DFT results

| formula | case | functional | remark | lower bound on log10 of the ratio of uptake rates, Ru(0001) to HfO$_{2}$, at 150 °C | lower bound on log10 of the ratio of uptake rates, Ru(0001) to HfO$_{2}$, at 250 °C | lower bound on log10 of the ratio of uptake rates, Ru(0001) to HfO$_{2}$, at 350 °C | upper bound on log10 of the uptake-rate ratio, Ru(0001) to HfO$_{2}$, at 150 °C | upper bound on log10 of the uptake-rate ratio, Ru(0001) to HfO$_{2}$, at 250 °C | upper bound on log10 of the uptake-rate ratio, Ru(0001) to HfO$_{2}$, at 350 °C |
|---|---|---|---|---|---|---|---|---|---|
| bare Ru(0001) vs. a-HfO$_{2}$ (6.7 OH/nm²) | initial uptake of HfCl4 after the inhibitor iodoethane (100 Pa; a full layer wherever it stays), precursor at 10 Pa | transition-state theory on rev-vdW-DF2//r2SCAN+rVV10 (no better than guessing on published processes) | this method missed its lab check on sticking probabilities; first steps on ideal surfaces, not a film's selectivity; one patch of a glass that a learned potential made; the limits are for a further step that takes 1 s or no time; this approach missed its lab check on selectivity; uptake on HfO2 may be too high; uptake on Ru(0001) may be too high | -13.2 | -14.0 | -14.4 | -12.0 | -10.6 | -9.6 |